crystal	symmetry	theory	remark	formation energy per atom [eV per atom]
Sr3Al2MoO9	P-3m1, trigonal	r2SCAN	-	-3.1
CaPdRuGe2	I-4m2, tetragonal	optB86b-vdW	-	-0.6
ordered In0.8Al0.2Sb	I-4m2, tetragonal	r²SCAN+D3(BJ)-ATM	doubtful: it includes the strain energy of another functional's geometry	-0.2
MgYAuAg	F-43m, cubic	rSCAN	doubtful: it includes the strain energy of another functional's geometry	-0.6
TiMoC	R-3m, rhombohedral	r2SCAN	-	-0.5
Fr5CuO2Te	P4/mmm, tetragonal	r2SCAN	-	-1.1
Rh2AgIn	P4/mmm, tetragonal	r2SCAN	-	-0.1
CoIr3Sb4Se4	R3, rhombohedral	HSE06	-	-0.6
KSrBiI6	P312, trigonal	LDA	-	-1.4
Pt4ZnCuAl2	Cmmm	LDA	doubtful: it includes the strain energy of another functional's geometry	-0.8
TlIn3H4Se4	P1	PBEsol	doubtful: it includes the strain energy of another functional's geometry	-0.2
InGaB2As3Sb	Cm	r2SCAN	-	0.0
Ba2BN2Br	R-3m, rhombohedral	r2SCAN	-	-1.7
ordered CdSe0.125Te0.875	P-4m2, tetragonal	PBEsol+D3(BJ)	-	-0.3
CsNaMg2As2	P4mm, tetragonal	PBEsol	-	-0.6
MgHg2Te3	Cmc21	TM	-	-0.3
ordered KI0.5Br1.5	C2/m, monoclinic	r2SCAN	-	-1.5
Li5InO4	C2/m, monoclinic	RPA@r²SCAN	-	-1.9
TaTiVN3	P-6, hexagonal	optB88-vdW	doubtful: it includes the strain energy of another functional's geometry	-1.3
VMoSe3Te	P3m1, trigonal	revTPSS	doubtful: it includes the strain energy of another functional's geometry	-0.6
V2ZnN	R-3m	r²SCAN+D3(BJ)-ATM	-	-0.7
LaY5Al4	P4/mmm, tetragonal	HSE06	doubtful: it includes the strain energy of another functional's geometry	-0.4
Hf2TaV3C4	C2, monoclinic	MS-B86bl	-	-0.7
ordered Sn0.1Si0.7Ge0.2	Cm, monoclinic	PBEsol	-	0.1
CdMgSSe	Cm, monoclinic	WC	doubtful: it includes the strain energy of another functional's geometry	-1.0
NaLi2AgI4	I-42m, tetragonal	WC	-	-1.2
Cd2GeSiP4	I-4, tetragonal	PET-OMAD-S (machine-learned potential)	-	-0.2
SnGeS2	Pm	rev-vdW-DF2	doubtful: it includes the strain energy of another functional's geometry	-0.5
SrCaCl2Br2	P-1, triclinic	SevenNet-0 (machine-learned potential)	-	-2.4
SrCuYS3	Cmcm, orthorhombic	HSE06	-	-1.9
Hf4AlAsN2	P-6m2	MS-B86bl	-	-1.1
A15 V3Au	Pm-3n, cubic	PBEsol	-	-0.1